Simulation summary

r2SCAN with HSE06 band edges run on breyite (CaSiO3) in P-1, Si vacancy, site 2i at 0.27 0.77 0.98, in the growth that favours it most (remark: further charges may be stable) finished: formation energy with Fermi level in mid gap = 3.43 eV
r2SCAN with HSE06 band edges run on barium orthotitanate in P2₁/c, No. 14, Tiᵢ, Δμ at the growth limit of lowest defect ΔH_f finished: formation energy with Fermi level at valence band top (charge -2) = 13.83 eV, formation energy with Fermi level at valence band top (charge -3) = 19.49 eV, formation energy with Fermi level at valence band top (charge -4) = 25.36 eV
r²SCAN run on ilmenite-type MgGeO3 in R-3 finished: energy of formation = -2.34 eV/atom; vs lab value: MgGeO3 (phase not stated): formation enthalpy -1208.3 kJ/mol, or -2.5046 eV/atom (298 K)
r2SCAN with HSE06 band edges run on α-KHF2 in I4/mcm, interstitial F, in the growth that favours it most finished: formation energy with Fermi level in mid gap = 0.38 eV
r2SCAN+U run on (100)-oriented MgNiO₃ surface in Pnma, No. 62, 2 O termination above Mg, from the bulk band edges finished: electron affinity = 6.70 eV
r²SCAN run on (001)-oriented TiW surface in Pmmn, No. 59, Ti termination above Ti and, on the other side, TiW termination above W finished: mean surface energy = 2.49 J/m², mean tensile surface stress averaged over directions = 2.0 N/m
r²SCAN run on AgZnF3 in R-3, Ag and Zn on each other's sites, charge: 0 finished: energy to exchange two nearby atoms = 1.20 eV
r²SCAN run on (101̄0)-oriented HfMnGe surface in P6̄2m, No. 189, Hf termination above Ge finished: moment within spheres of topmost atoms (Hf) = 0.06 μB, moment within spheres of topmost atoms (Mn) = 3.88 μB
r2SCAN+rVV10 with HSE06 band edges run on Ag₂SnSe₃ in Imm2, No. 44, Sn_Ag, Δμ at the growth limit of lowest defect ΔH_f finished: formation energy with Fermi level in mid gap = 1.06 eV
r2SCAN+rVV10 run on (101)-oriented InSbS₄ surface in P2/m, No. 10, a half-occupied layer of S termination above In and, on the other side, a half-occupied layer of S termination above S and Sb finished: mean surface energy = 0.40 J/m², mean tensile surface stress averaged over directions = -0.1 N/m
r2SCAN with HSE06 band edges run on neodymium hydroxide sulfate in P2₁/c, No. 14, Hf_Nd, Δμ at the growth limit of lowest defect ΔH_f finished: formation energy with Fermi level at valence band top (charge +1) = -1.83 eV, formation energy with Fermi level at valence band top (charge 0) = 3.89 eV, formation energy with Fermi level at valence band top (charge -1) = 8.58 eV
r²SCAN run on Cu₂SiS₃ in Cmc2₁, No. 36, Vac_Cu⁰, at the Cu-rich extreme finished: unrelaxed formation energy = 0.56 eV